DFT results

CHGNet 0.3.0 (machine-learned potential) predicts that double perovskite NiMoBa2O6 (remark: not the ground state) has a Hill shear modulus of 42.43 GPa, an isotropic Young's modulus in the Voigt–Reuss–Hill (VRH) scheme of 113.4 GPa, an elastic stiffness c11 of 154.0 GPa, an elastic stiffness c12 of 95.63 GPa, an elastic stiffness c44 of 54.53 GPa and a ν_VRH of 0.336. MACE-MPA-0 (machine-learned potential) predicts that Cr2Ti2HfN5 (No. 160) (R3m ordered phase, 30% dissimilar pairs) (remark: not the ground state) has a Hill shear modulus of 115.5 GPa, an isotropic Young's modulus in the Voigt–Reuss–Hill (VRH) scheme of 297.5 GPa, a Γ-point frequency of the computational cell's topmost phonon branch of 540.1 cm-1, a ΔE vs. R-3m order of 3.823 meV per atom, a ν_VRH of 0.288 and a v_L (polycrystal) of 7.074 km s⁻¹. PET-MAD-S 1.6 (machine-learned potential) predicts that Zn3RhLa4 (No. 25) (remark: doubtful: it relaxed to a cell whose proportions differ from the given one's by over 8%) has a Hill shear modulus of 9.36 GPa, an isotropic Young's modulus in the Voigt–Reuss–Hill (VRH) scheme of 26.26 GPa, a ν_VRH of 0.403, a v_L (polycrystal) of 2.913 km s⁻¹, a v_t (polycrystal) of 1.173 km s⁻¹ and a Debye temperature (elastic) of 133.4 K. PET-OMat-S (machine-learned potential) predicts that CdCoRhTi (No. 216) has a Hill shear modulus of 53.10 GPa, an isotropic Young's modulus in the Voigt–Reuss–Hill (VRH) scheme of 144.0 GPa, a Γ-point frequency of the computational cell's topmost phonon branch of 254.5 cm-1, a ν_VRH of 0.356, a v_L (polycrystal) of 5.131 km s⁻¹ and a v_t (polycrystal) of 2.426 km s⁻¹. rev-vdW-DF2 predicts that Te2I (No. 12) has a Hill shear modulus of 8.13 GPa, an isotropic Young's modulus in the Voigt–Reuss–Hill (VRH) scheme of 21.34 GPa and a ν_VRH of 0.313. DFT-r2SCAN gives Pd2TiO6 (No. 162) a Hill shear modulus of 111.8 GPa, an isotropic Young's modulus in the Voigt–Reuss–Hill (VRH) scheme of 288.4 GPa, an elastic stiffness c11 of 404.7 GPa, an elastic stiffness c12 of 170.8 GPa and an elastic stiffness c13 of 178.0 GPa. DFT-r2SCAN predicts that Tl2Te (No. 164) has a Hill shear modulus of 9.48 GPa, an isotropic Young's modulus in the Voigt–Reuss–Hill (VRH) scheme of 24.01 GPa, an elastic stiffness c11 of 37.75 GPa, an elastic stiffness c12 of 12.09 GPa and an elastic stiffness c13 of 13.23 GPa. DFT-PBEsol predicts that Lu2NBi (No. 129) has a Hill shear modulus of 24.99 GPa, an isotropic Young's modulus in the Voigt–Reuss–Hill (VRH) scheme of 68.05 GPa, an elastic stiffness c11 of 129.9 GPa, an elastic stiffness c12 of 126.2 GPa, an elastic stiffness c13 of 26.17 GPa and an elastic stiffness c33 of 139.4 GPa. SevenNet-0+D3(BJ) (machine-learned potential) gives Zn5Cd3S6Te2 (No. 156) a Hill shear modulus of 14.29 GPa, an isotropic Young's modulus in the Voigt–Reuss–Hill (VRH) scheme of 39.79 GPa, an elastic stiffness c11 of 84.51 GPa, an elastic stiffness c12 of 53.95 GPa, an elastic stiffness c13 of 44.88 GPa and an elastic stiffness c33 of 99.02 GPa. MACE-MPA-0 (machine-learned potential) gives Ni7V (No. 187) a Hill shear modulus of 87.00 GPa, an isotropic Young's modulus in the Voigt–Reuss–Hill (VRH) scheme of 229.6 GPa, an elastic stiffness c11 of 340.4 GPa, an elastic stiffness c12 of 165.0 GPa, an elastic stiffness c13 of 129.2 GPa and an elastic stiffness c33 of 383.5 GPa. PET-OMat-S (machine-learned potential) gives InAl7As7Bi (No. 8) a Hill shear modulus of 34.87 GPa, an isotropic Young's modulus in the Voigt–Reuss–Hill (VRH) scheme of 87.67 GPa, a ν_VRH of 0.257, a v_L (polycrystal) of 5.004 km s⁻¹, a v_t (polycrystal) of 2.861 km s⁻¹ and a Debye temperature (elastic) of 322.5 K. MACE-MPA-0 (machine-learned potential) gives Sc2FeGa4Ge2 (I4/mmm) a Hill shear modulus of 43.04 GPa, an isotropic Young's modulus in the Voigt–Reuss–Hill (VRH) scheme of 111.1 GPa, an elastic stiffness c11 of 149.0 GPa, an elastic stiffness c12 of 40.81 GPa, an elastic stiffness c13 of 65.03 GPa and an elastic stiffness c33 of 159.3 GPa. PET-OMat-S (machine-learned potential) predicts that Rh2Pt7 (Fmmm) has a Hill shear modulus of 61.28 GPa, an isotropic Young's modulus in the Voigt–Reuss–Hill (VRH) scheme of 169.1 GPa, a ν_VRH of 0.380, a v_L (polycrystal) of 4.076 km s⁻¹, a v_t (polycrystal) of 1.796 km s⁻¹ and a Debye temperature (elastic) of 243.3 K. MACE-MPA-0 (machine-learned potential) predicts that Sc3GaSe3S3 (R3) has a Hill shear modulus of 26.66 GPa, an isotropic Young's modulus in the Voigt–Reuss–Hill (VRH) scheme of 70.58 GPa, an elastic stiffness c11 of 103.1 GPa, an elastic stiffness c12 of 50.77 GPa, an elastic stiffness c13 of 46.37 GPa and an elastic stiffness c33 of 107.6 GPa. SevenNet-l3i5 (machine-learned potential) gives FeLuKCl6 (No. 149) a Hill shear modulus of 6.16 GPa, an isotropic Young's modulus in the Voigt–Reuss–Hill (VRH) scheme of 16.69 GPa, an elastic stiffness c11 of 35.67 GPa, an elastic stiffness c12 of 20.83 GPa, an elastic stiffness c13 of 12.20 GPa and an elastic stiffness c33 of 20.82 GPa. SevenNet-0 (machine-learned potential) gives NiV (No. 51) a Hill shear modulus of 39.11 GPa, an isotropic Young's modulus in the Voigt–Reuss–Hill (VRH) scheme of 109.0 GPa, an E − E(CsCl-type) of -135.3 meV per atom, a ν_VRH of 0.394, a v_L (polycrystal) of 5.400 km s⁻¹ and a v_t (polycrystal) of 2.257 km s⁻¹.